Simulation summary

the aqueous oxidation of the Ge-Ge bond of Ge(GeH3)(OH)F-GeH3 (a cluster model of germanium) by HO2⁻, 3 further explicit waters, etchant at 1 mol/L, multistep oxidation
functional: LC-ωPBE-D3(BJ)/SMD//B3LYP-D4
remark: this method missed its lab check; the change with temperature is unreliable; ωB97M-V's barriers for Ge and SiGe are far above those from measured etch rates
log10 of the Eyring rate per bond in s⁻¹ (80 °C, 1 mol/L of etchant): -1.3

combined attack of HF and H$_{3}$O⁺ on a HfF$_{3}$-OHf(OH)$_{3}$ cluster representing HfO$_{2}$ with Hf–O bond rupture in aqueous medium, via initial addition of the incoming ligand to the metal, 1 M etchant as a preformed complex, 3 added explicit waters
functional: ωB97M-V/C-PCM//B3LYP-D4
remark: this method missed its lab check; the change with temperature is unreliable; the metal has fewer neighbors than in many solids, so may react far more easily than its film; the metal may hold too few waters; ωB97M-V's barriers on metals are below measured ones; forms with a further bridge, which can be much lower, were left out
log10 of the Eyring rate per bond in s⁻¹ (80 °C, 1 mol/L of preassociated etchant): 7.4

Ge-Si bond breaking by acid hydrolysis (H$_{3}$O⁺, aqueous) in the GeH(OH)$_{2}$-SiH$_{3}$ cluster model of SiGe, with 3 extra water molecules treated explicitly, 1 mol L⁻¹ etchant, via a dissociative pathway
functional: LC-ωPBE-D3(BJ)/SMD//B3LYP-D4
remark: this method missed its lab check; the change with temperature is unreliable; probably too high, as the hydronium must stay beside the bond; ωB97M-V's barriers for Ge and SiGe are far above those from measured etch rates
log10 of the Eyring rate per bond in s⁻¹ (80 °C, 1 mol/L of etchant): -20.8
log10 of the Eyring rate per bond in s⁻¹ (160 °C, 1 mol/L of etchant): -16.3

Si-N hydrolysis in Si(OSiH$_{3}$)(NH$_{2}$)$_{2}$-NHSiH$_{3}$ (SiON cluster model, aqueous, NH$_{3}$-assisted), with 3 extra explicit water molecules and 1 M etchant, via an associative route
functional: ωB97M-V/C-PCM//B3LYP-D4
remark: this method missed its lab check; the change with temperature is unreliable; probably overstates the barrier, as another protonated group would leave first; ωB97M-V's Si-N barriers are far below those from measured etch rates
log10 of the Eyring rate per bond in s⁻¹ (80 °C, 1 mol/L of etchant): 2.0

aqueous cleavage of the Si-N bond of Si(OSi(OH)3)(OH)2-NHSiH3 (a cluster model of nitride with silica on it) by HF2⁻ with NH4⁺, microsolvated by 3 additional H2O, c(preassociated etchant) = 1 mol/L, associative path
functional: ωB97M-V/C-PCM//B3LYP-D4
remark: this method missed its lab check; the change with temperature is unreliable; ωB97M-V's Si-N barriers are far below those from measured etch rates
log10 of the Eyring rate per bond in s⁻¹ (80 °C, 1 mol/L of preassociated etchant): 3.8

HBr-mediated Zn–Te bond scission in the ZnTe model cluster Zn(OH)(H$_{2}$O)$_{2}$-TeH in water, via initial addition of the incoming ligand to the metal, 1 M etchant as a preformed complex, 3 added explicit waters
functional: PBE0-D3(BJ)/SMD//B3LYP-D4
remark: this method missed its lab check; the change with temperature is unreliable; the metal has fewer neighbors than in many solids, so may react far more easily than its film; the metal may hold too few waters; ωB97M-V's barriers on metals are below measured ones
log10 of the Eyring rate per bond in s⁻¹ (80 °C, 1 mol/L of preassociated etchant): 4.8

the aqueous cleavage of the Si-N bond of Si(SiH3)3-NHSiH3 (a cluster model of silicon-rich nitride) by acid hydrolysis with H3O⁺, 3 further explicit waters, etchant at 1 mol/L, associative path
functional: ωB97M-V/C-PCM//B3LYP-D4
remark: this method missed its lab check; the change with temperature is unreliable; rough, as its top isn't a saddle; ωB97M-V's Si-N barriers are far below those from measured etch rates
log10 of the Eyring rate per bond in s⁻¹ (80 °C, 1 mol/L of etchant): 5.2
log10 of the Eyring rate per bond in s⁻¹ (160 °C, 1 mol/L of etchant): 5.2

the aqueous oxidation of the Ge-H bond of GeH2(GeH3)-H (a cluster model of germanium) by H2O2 with F⁻, 3 further explicit waters, etchant at 1 mol/L, its parts already together, one-step oxidation
functional: ωB97M-V/C-PCM//B3LYP-D4
remark: this method missed its lab check; the change with temperature is unreliable; B3LYP-D4 and ωB97M-V disagree, so the saddle may be misplaced; probably too high, as this functional overestimates saddles with a long O-O bond; ωB97M-V's barriers for Ge and SiGe are far above those from measured etch rates
log10 of the Eyring rate per bond in s⁻¹ (80 °C, 1 mol/L of preassociated etchant): -14.6

W–O bond cleavage in WO$_{2}$(OH)-OWO$_{2}$OH (WO$_{3}$ cluster model) by acetic acid in aqueous solution, 3 additional explicit waters, etchant concentration 1 mol/L, via initial coordination of the entering group to the metal
functional: r²SCAN-D4/SMD//B3LYP-D4
remark: this method missed its lab check; the change with temperature is unreliable; the metal has fewer neighbors than in many solids, so may react far more easily than its film; the metal may hold too few waters; ωB97M-V's barriers on metals are below measured ones; forms with a further bridge, which can be much lower, were left out
log10 of the Eyring rate per bond in s⁻¹ (80 °C, 1 mol/L of etchant): 6.8

the aqueous cleavage of the Al-O bond of Al(OH)2(H2O)-OSi(OH)3 (a cluster model of a silicate of Al) by water (helped by NH3), 3 further explicit waters, etchant at 1 mol/L, hydrolysis
functional: r²SCAN-D4/SMD//B3LYP-D4
remark: this method missed its lab check; the change with temperature is unreliable; the metal has fewer neighbors than in many solids, so may react far more easily than its film; the metal may hold too few waters; ωB97M-V's barriers on metals are below measured ones; forms with a further bridge, which can be much lower, were left out
log10 of the Eyring rate per bond in s⁻¹ (80 °C, 1 mol/L of etchant): 2.7

cleavage of the Si–O bond in Si(CH$_{3}$)$_{2}$(OH)-OSiH$_{3}$, a molecular model of low-k organosilicate glass, by the H$_{2}$F$_{3}$⁻ ion in water, with 3 extra explicit water molecules and 1 M etchant, via an associative route
functional: LC-ωPBE-D3(BJ)/SMD//B3LYP-D4
remark: this method missed its lab check; the change with temperature is unreliable
log10 of the Eyring rate per bond in s⁻¹ (80 °C, 1 mol/L of etchant): -0.5

aqueous reaction of water with the SiGe model cluster SiH$_{2}$(GeH$_{3}$)-GeH$_{3}$ that breaks the Si–Ge bond, +4 explicit H2O, pure H2O, direct, no adduct
functional: r²SCAN-D4/SMD//B3LYP-D4
remark: this method missed its lab check; the change with temperature is unreliable; ωB97M-V's barriers for Ge and SiGe are far above those from measured etch rates
log10 of the Eyring rate per bond in s⁻¹ (80 °C, in pure water): -5.8
log10 of the Eyring rate per bond in s⁻¹ (160 °C, in pure water): -4.1

cleavage of the Mo–O bond by aqueous F⁻ in the MoO$_{2}$(OH)-OMoO$_{2}$OH cluster model of MoO$_{3}$, 2 additional explicit waters, etchant concentration 1 mol/L, via initial coordination of the entering group to the metal
functional: ωB97M-V/C-PCM//B3LYP-D4
remark: this method missed its lab check; the change with temperature is unreliable; the metal has fewer neighbors than in many solids, so may react far more easily than its film; the metal may hold too few waters; ωB97M-V's barriers on metals are below measured ones; forms with a further bridge, which can be much lower, were left out
log10 of the Eyring rate per bond in s⁻¹ (80 °C, 1 mol/L of etchant): 5.2

hydrolytic Si–N scission mediated by aqueous NH$_{3}$ in a Si(NH$_{2}$)F$_{2}$-NHSiH$_{3}$ cluster representing silicon nitride, with 3 extra explicit water molecules and 1 M etchant, via an associative route
functional: PBE0-D3(BJ)/SMD//B3LYP-D4
remark: this method missed its lab check; the change with temperature is unreliable; ωB97M-V's Si-N barriers are far below those from measured etch rates
log10 of the Eyring rate per bond in s⁻¹ (80 °C, 1 mol/L of etchant): 5.1

aqueous oxidation of the Si-Si bond of Si(NH2)3-SiH3 (a cluster model of silicon-rich nitride) by H2O2, 3 extra explicit H2O, [etchant] = 1 M, multistep oxidation pathway
functional: r²SCAN-D4/SMD//B3LYP-D4
remark: this method missed its lab check; the change with temperature is unreliable
log10 of the Eyring rate per bond in s⁻¹ (80 °C, 1 mol/L of etchant): 5.5

water attack on Ge(GeH$_{3}$)(SiH$_{3}$)$_{2}$–H (molecular model of SiGe) with Ge–H bond scission in the aqueous phase, +3 explicit H2O, pure H2O, direct, no adduct
functional: LC-ωPBE-D3(BJ)/SMD//B3LYP-D4
remark: this method missed its lab check; the change with temperature is unreliable; ωB97M-V's barriers for Ge and SiGe are far above those from measured etch rates
log10 of the Eyring rate per bond in s⁻¹ (80 °C, in pure water): -17.5
log10 of the Eyring rate per bond in s⁻¹ (160 °C, in pure water): -13.2